Calculated properties

Within rev-vdW-DF2//r2SCAN+rVV10, the reaction BuNH2 → C4H10N* + H* (by N-H scission, opening one of the surface's Si-O bonds; BuNH2 = butylamine) on methylated amorphous SiO2 (a model of SiOCH), with 2.8 Si-CH3 and 1.4 OH per nm² (1.45 nm² cell) (remark: r2SCAN+rVV10 missed its lab check on barriers; a lower path may exist; one patch of a glass that a learned potential made; the slab may have a lower form) is found to have an activation barrier from the adsorbed state of 1.49 eV and an ETS relative to the separated reactants of 0.46 eV. Within HSE06-D3(BJ)//r2SCAN+rVV10, the etch step (*Si)3Si(CH3) + HF(g) + HF(g) → (*Si)2SiF(CH3) + *SiH + HF(g) (HF breaking the Si-Si back bond, with a second HF as the proton's relay) on CH3-functionalized silicon (111) with a single Si-CH3 bond at each outermost atom (1.15 nm² cell) (remark: r2SCAN+rVV10 missed its lab check on barriers) is found to have an activation energy from the adsorbed state of 2.12 eV, a TS energy relative to isolated reactants of 1.67 eV, a ΔE‡_rev (adsorbed products → TS) of 1.62 eV and an overall energy barrier (largest increase from any state to a subsequent one, including desorption) of 2.12 eV.